Simulation summary

LAK on r2SCAN geometries gives an O atom (bonded to 2 In and 2 Zn; 3.56 Å from the defect) at an O vacancy holding one H (charge -1; as H on metal; the missing O was bonded to 2 In and 2 Zn; nearest metals Zn at 1.9 Å, Zn at 2.0 Å, In at 2.2 Å, In at 2.4 Å and Zn at 3.3 Å) in amorphous In-Zn oxide (In:Zn = 1:2) (remark: such values missed their lab check; a learned potential made the glass; it may ionize in a larger cell; metals trap two of the electrons, and in HSE06 such forms are almost never as stable as charge +1) an oxygen-17 quadrupolar coupling C_Q of -1.77 MHz.
HSE06 on r2SCAN geometries predicts that an O atom (bonded to 2 In and 1 Ga; 3.68 Å from the defect) at interstitial H (charge -1; as a hydroxyl; nearest metals In at 2.5 Å, In at 2.6 Å, In at 2.7 Å, Zn at 2.8 Å and In at 2.8 Å) in amorphous indium gallium zinc oxide with an atomic ratio of In:Ga:Zn = 3:1:1 (remark: such values missed their lab check; a learned potential made the glass; metals trap two of the electrons, and in HSE06 such forms are almost never as stable as charge +1; includes a lasting rearrangement of the glass; the sign means little, as η is near 1) has an oxygen-17 quadrupolar coupling C_Q of -3.53 MHz.
r2SCAN meta-GGA predicts that an O atom (bonded to 2 Ga and 1 Zn at 1.84 to 1.93 Å) in amorphous InGaZnO<sub>4</sub> (a-InGaZnO<sub>4</sub>) (quenched sample no. 2, free of defects) (remark: such values missed their lab check; a learned potential made the glass) has an oxygen-17 quadrupolar coupling C_Q of 4.15 MHz and an EFG asymmetry parameter η of 0.70.
LAK on r2SCAN geometries gives an O atom (bonded to 2 In and 2 Zn; to 3 In and 2 Zn without the defect; 3.36 Å from the defect) at an O vacancy (charge +2; the missing O was bonded to 3 In; nearest metals In at 2.1 Å, In at 2.6 Å, In at 3.4 Å, In at 3.5 Å and In at 3.5 Å) in amorphous In-Zn-O with In:Zn = 2:1 (remark: such values missed their lab check; a learned potential made the glass) an oxygen-17 quadrupolar coupling C_Q of -2.39 MHz.
HSE06 on r2SCAN geometries gives an O atom (neighbours In at 2.16 Å (which has 5 O), In at 2.20 Å (5 O), In at 2.22 Å (5 O), In at 2.28 Å (6 O); 2.6 Å from the defect) at an O vacancy (charge +2; the missing O was bonded to 3 In; nearest metals In at 2.2 Å, In at 2.6 Å, In at 2.7 Å, In at 3.4 Å and In at 3.7 Å) in amorphous In<sub>2</sub>O<sub>3</sub> (a-In<sub>2</sub>O<sub>3</sub>) (remark: such values missed their lab check; a learned potential made the glass; includes a lasting rearrangement of the glass; the sign means little, as η is near 1) an oxygen-17 quadrupolar coupling C_Q of 2.55 MHz and an EFG asymmetry parameter η of 0.86.
r2SCAN with semicore states predicts that an O atom (bonded to 4 Zn at 1.91 to 2.08 Å) in amorphous indium gallium zinc oxide with an atomic ratio of In:Ga:Zn = 1:3:6 (quenched sample no. 1, free of defects) (remark: such values missed their lab check; a learned potential made the glass) has an oxygen-17 quadrupolar coupling C_Q of 3.13 MHz.
HSE06 on r2SCAN geometries gives an O atom (bonded to 2 Ga and 1 Zn; 2.95 Å from the defect) at an O vacancy holding one H (charge -1; as H on metal; the missing O was bonded to 1 In, 1 Ga and 1 Zn; nearest metals Zn at 1.8 Å, In at 2.3 Å, Ga at 2.8 Å, Zn at 3.2 Å and Ga at 3.5 Å) in amorphous indium gallium zinc oxide with an atomic ratio of In:Ga:Zn = 1:3:2 (remark: such values missed their lab check; a learned potential made the glass; metals trap two of the electrons, and in HSE06 such forms are almost never as stable as charge +1; includes a lasting rearrangement of the glass; the sign means little, as η is near 1) an oxygen-17 quadrupolar coupling C_Q of 5.45 MHz.
r2SCAN meta-GGA predicts that an O atom (bonded to 3 In and 1 Zn; 3.66 Å from the defect) at interstitial H (charge +1; as a hydroxyl; nearest metals In at 2.6 Å, In at 2.6 Å, Ga at 2.7 Å, In at 3.1 Å and Zn at 3.2 Å) in amorphous indium gallium zinc oxide with an atomic ratio of In:Ga:Zn = 10:1:1 (remark: such values missed their lab check; a learned potential made the glass; the sign means little, as η is near 1) has an oxygen-17 quadrupolar coupling C_Q of 1.84 MHz and an EFG asymmetry parameter η of 0.97.